Calculated properties

| Formula | Space group | System | Theory | Result |
|---|---|---|---|---|
| orthorhombic TaCuRhCo | Pmmm | at p = 7.5 GPa | WC | density of states within about 0.2 eV of the Fermi level 0.180 states/eV per atom; mean Fermi velocity 4.568 10⁵ m/s |
| trigonal VTa | P-3m1 | - | PET-OMat-S (machine-learned potential) | volume 16.5 Å³ per atom |